DFT results

Q: What does PBEsol on r2SCAN+rVV10 geometries give for a substrate-free ZrO2 film 6 cation layers thick, cut parallel to the (100) plane of the antipolar Pbca crystal (indexed on a 10.1 × 5.3 × 5.1 Å cell, bare) (remark: not checked against measurements)?
A: The surface energy σ (mean of both faces) is 1.7 J/m^2, the E_rel (reference: bulk monoclinic P21/c) is 521.5 meV per cation, the polymorph energy of the bulk from which the slab was cut, measured from the monoclinic (P21/c) bulk is 41.0 meV per cation and the size of the vacuum-level shift from one face to the other is 0.00 eV.

Q: What does r2SCAN+rVV10 give for a free-standing (101) slab of tetragonal (P42/nmc) HfO2 with 5 cation layers (indexed on a 3.6 × 3.6 × 5.2 Å cell, with 1 × (O added as a peroxide) on each face per 45 Å² cell) (remark: not checked against measurements)?
A: The surface energy σ (mean of both faces, relative to the crystal and free O2 at 0 K) is 1.5 J/m^2, the total energy referenced to the bulk monoclinic (P21/c) crystal and isolated O2 molecules at T = 0 K is 543.7 meV per cation, the polymorph energy of the bulk from which the slab was cut, measured from the monoclinic (P21/c) bulk is 127.8 meV per cation, the oxygen adsorption energy E_ads per adatom in the peroxo configuration, with respect to the clean film and O2 (exothermic if negative) is -0.185 eV, the size of the vacuum-level shift from one face to the other is 0.00 eV and the IE shift vs. bare film (from bulk E_v, avg. of both faces) is 0.60 eV.

Task: estimate the one-shot HSE06 on r2SCAN+rVV10 orbitals and geometries result for a free-standing (110) slab of tetragonal (P42/nmc) Hf0.5Zr0.5O2 with 2 cation layers (indexed on a 3.6 × 3.6 × 5.2 Å cell, Hf and Zr in alternate planes, bare, held to its symmetry) (remark: not checked against measurements; keeps its phase only while its symmetry is held).
Answer: surface energy σ (mean of both faces) 2.9 J/m^2 and E_rel (reference: bulk monoclinic P21/c) 2525.4 meV per cation